Crystal, Symmetry, Theory, Result
PdSnAs2, C2/m, r2SCAN, unscreened plasma energy of the conduction electrons 5.51 eV; lowest unscreened intraband plasma energy over electric-field directions 3.81 eV; lowest plasmon energy ħω_pl 16.50 eV; solar energy absorption of an opaque layer 38 %; visible light transmission (VLT) through a 10 nm film 18 %; width of the hyperbolic region 0.00 eV
As2O8Tl2Zr, "P-3, #147", r2SCAN, ab-plane hole mass 2.9 m_0; hole effective mass along c 4.6 m_0
La2MgAu4Ga3, P-4m2, r2SCAN, Ga 4s orbital occupancy per atom 1.3; occupied Ga 4s band center relative to the Fermi level -6.52 eV; Ga 4p orbital occupancy per atom 2.5; occupied Ga 4p band center relative to the Fermi level -2.80 eV
CaGe2NbO7, C2, r2SCAN, incompressibility 134 GPa
Bi3SeTe4Y8, "R-3m, #166", r2SCAN+rVV10, calculated E_g^SOC 0.00 eV
MgZrNiIr, F-43m, r2SCAN, R at λ = 450 nm 39 %; R at λ = 550 nm 41 %; R at λ = 633 nm 39 %; R at λ = 650 nm 41 %
Hf2MgMo, "P4/mmm, #123", r2SCAN, Hf-5d N(E_F) per eV per Hf atom 0.74; Mo-4d N(E_F) per eV per Mo atom 0.84
Hf2InTa, "P4/mmm, #123", r2SCAN, volume 20.8 Å3/atom
AgCaLaS3, "Cmcm, #63", r2SCAN, bulk/shear modulus ratio 3.35; v_l 3.95 km s⁻¹; shear wave velocity 1.82 km s⁻¹; Debye velocity 2.06 km s⁻¹; T_D 212 K; theoretical minimum κ_L 0.51 W/m·K
CaScMg6, P4/mmm, r2SCAN, Sc 3d orbital occupancy per atom 2.3; occupied Sc 3d band center relative to the Fermi level -0.88 eV
AlNi14P, "P4/mmm, #123", r2SCAN, magnetization M 0.49 μB/atom
AgAu3Ba2Sb4, "P-4m2, #115", r2SCAN+rVV10, Ba-site V_zz 2.19 ×10²¹ V/m²; η_Q(Ba) 0.19; size of the Ba NMR quadrupolar coupling C_Q 12.5 MHz; highest Ba NQR frequency 6.27 MHz; Ag-site V_zz -1.91 ×10²¹ V/m²; η_Q(Ag) 0.00